Calculated properties

[GGA-PBE] ZrPtSi2 [Pmn2_1]: electronic DOS in a window of about ±0.4 eV centered on the Fermi energy = 0.332 states/eV per atom
[PW91] HfZrTi2N4 [I-4m2], Mo substituting for Ti (site 1 of 2), 1 in 8 (remark: doubtful: it includes the strain energy of another functional's geometry): ΔE_sub = 2.87 eV
[GGA-PBEsol] sulfohalite (Na6S2O8FCl), neutral antisite chlorine on the sulfur sublattice, 36 atoms per supercell: total spin moment per cell = 1 Bohr magnetons, maximum spin magnetic moment on a single atom = 0.164 Bohr magnetons
[DFT-LDA] Cu4SeSO10 [Cm] (remark: doubtful: it includes the strain energy of another functional's geometry): enthalpy of mixing ΔH_mix from the C2/m end members Cu2SO5 and Cu2SeO5 = 3.476 meV/atom
[PBE+D3(BJ)] ZrSeTe [P3m1], neutral selenium vacancy, 27-atom simulation cell, with respect to the elemental phases: defect formation energy = 3.46 eV
[PBE+D3(BJ)] SnPbGe2 [P3m1], (11-20) surface, 4.5 Å film: ionization energy = 4.59 eV
[rSCAN] scandium tantalate (ScTaO4) [C2/m]: directionally averaged hole effective mass (harmonic mean) = 7.044 m₀
[r²SCAN] Hf2Te3S3, sheet, under +1% of biaxial strain in its plane (remark: doubtful): workfunction = 4.89 eV
[PBEsol+D3] In4Se3S [C2/m]: mean atomic volume = 27.9 Å3/atom
[r²SCAN] GeSb2Se2Te2, sheet (remark: doubtful): ionization energy = 4.75 eV
[GGA-PBEsol] RbKSe3 [P1], antimony atom occupying a selenium lattice site (site 2 of 4), 1 out of 18: ΔE_sub = 1.30 eV
[DFT-LDA] TaNbCN [R3m], phosphorus atom occupying a carbon lattice site, 1 out of 7: electronic DOS in a window of about ±0.4 eV centered on the Fermi energy = 0.383 states/eV per atom
[r2SCAN+D3(BJ)] ScTaS6 [Pm], nanosheet, number of layers: 1: cleavage energy = 0.50 J m⁻²
[r2SCAN+D3(BJ)] Sn2SSe3 [Cm], nanosheet, 2-layer slab (remark: doubtful): ionization energy = 6.27 eV
[PET-MAD-S 1.6 (machine-learned potential)] In2AlPAs2 [Cm]: mean atomic volume = 25.5 Å3/atom
[rev-vdW-DF2] LiSbO2 [P4mm], nanosheet, number of layers: 1 (remark: doubtful): electron affinity = 3.45 eV